DFT results

[r2SCAN] Co4FeTi (F-43m), substitutional nickel impurity at the cobalt site (Ni_Co), 1 in every 16 substituted (remark: doubtful): density of states within about 0.4 eV of the Fermi level = 0.975 states/eV per atom, spin polarisation near the Fermi level = -56.30 %, net spin moment of the cell = 32.89 μB, largest spin moment on one atom = 3.111 μB
[r2SCAN] GaY6As2Se3 (C2/m), neutral yttrium-site vacancy (V_Y) (next to 2 As, 1 Ga and 3 Se), 36-site supercell: density of states within about 0.4 eV of the Fermi level = 0.272 states/eV per atom
[r2SCAN] InCd6CuO8 (P-42m): density of states within about 0.4 eV of the Fermi level = 0.154 states/eV per atom, spin polarisation near the Fermi level = -58.40 %, largest spin moment on one atom = 0.432 μB
[r²SCAN+SOC] CuRbF3 (Cmmm), substitutional strontium impurity at the rubidium site (Sr_Rb), 1 in every 6 substituted: density of states within about 0.4 eV of the Fermi level = 0.376 states/eV per atom
[LDA] Ag4GeSb3Te8 (R-3m), neutral silver-site vacancy (V_Ag) (site 1 of 2), 32-site supercell: density of states within about 0.4 eV of the Fermi level = 0.360 states/eV per atom
[TM] SnYMg14 (Amm2): density of states within about 0.4 eV of the Fermi level = 0.454 states/eV per atom
[BEEF-vdW] Pt2YSrP2 (P-3m1), substitutional arsenic impurity at the phosphorus site (As_P), 1 in every 8 substituted: density of states within about 0.4 eV of the Fermi level = 0.337 states/eV per atom
[HISS] Pt2AgGa (P4/mmm), Si substituting for Ga, 1 in 8: density of states within about 0.4 eV of the Fermi level = 0.195 states/eV per atom
[HSE06] AgSr5O6 (C2/m), neutral strontium interstitial (Sr_i), 36-site supercell (remark: doubtful: a label or description may not fit the structure that was computed): density of states within about 0.4 eV of the Fermi level = 0.171 states/eV per atom
[r²SCAN+rVV10] NiRuHfSc (F-43m), substitutional gold impurity at the ruthenium site (Au_Ru), 1 in every 8 substituted: density of states within about 0.4 eV of the Fermi level = 0.663 states/eV per atom
[r²SCAN+SOC] Al3ZnSr2 (Cm), substitutional lanthanum impurity at the strontium site (La_Sr) (site 2 of 2), 1 in every 8 substituted: density of states within about 0.4 eV of the Fermi level = 0.359 states/eV per atom
[HSE06] Y8SiBi3Te4 (R-3m), neutral yttrium-site vacancy (V_Y) (next to 3 Bi and 3 Te), 32-site supercell: density of states within about 0.4 eV of the Fermi level = 0.231 states/eV per atom
[PBEsol] TiNbW4N6 (Pmm2), C substituting for N (site 1 of 4), 1 in 12: density of states within about 0.4 eV of the Fermi level = 0.379 states/eV per atom
[HSE06] Ga6PtCa (P4/mmm): density of states within about 0.4 eV of the Fermi level = 0.248 states/eV per atom
[PBEsol] VSi2O6 (C2/c): density of states within about 0.4 eV of the Fermi level = 0.357 states/eV per atom, spin polarisation near the Fermi level = 99.30 %, shear modulus (Hill average) = 60.48 GPa, Young's modulus (Hill average) = 153.8 GPa, largest spin moment on one atom = 0.836 μB, Poisson's ratio (Hill average) = 0.272
[r²SCAN+rVV10+SOC] alpha-Ta5Si3 (I4/mcm): density of states within about 0.4 eV of the Fermi level = 0.345 states/eV per atom
[r2SCAN] PbSnGa6Pt4Ba4 (P1): density of states within about 0.4 eV of the Fermi level = 0.484 states/eV per atom, energy of mixing from Ba2Pt2Ga3Sn and Ba2Pt2Ga3Pb in the Cm structure = 0.394 meV/atom
[r2SCAN] GaIr8Nb2Y4Si5 (C2), dopants on nearby sites: density of states within about 0.4 eV of the Fermi level = 0.539 states/eV per atom, interaction energy of the pair (negative for attraction) = 0.084 eV
[HSE06] In2PdRh3Y2 (P3m1), neutral antisite yttrium on the indium sublattice (Y_In) (next to 6 Rh), 32-site supercell: density of states within about 0.4 eV of the Fermi level = 0.443 states/eV per atom
[r2SCAN] CoAc4Cl5 (C2/m), neutral actinium-site vacancy (V_Ac) (6-fold site), 30-site supercell: density of states within about 0.4 eV of the Fermi level = 0.379 states/eV per atom
[HSE06] AlZrSc2C (P4/mmm), substitutional phosphorus impurity at the carbon site (P_C), 1 in every 6 substituted: density of states within about 0.4 eV of the Fermi level = 0.340 states/eV per atom
[r²SCAN+SOC] Ga4N2PSb (Pmm2), neutral Ga-on-Sb antisite, 32-atom cell: density of states within about 0.4 eV of the Fermi level = 0.121 states/eV per atom
[OFR2] InAgSe2 (R-3m), substitutional lead impurity at the indium site (Pb_In), 1 in every 7 substituted: density of states within about 0.4 eV of the Fermi level = 0.363 states/eV per atom
[r2SCAN] monoclinic CoGe (C2/m): density of states within about 0.4 eV of the Fermi level = 0.604 states/eV per atom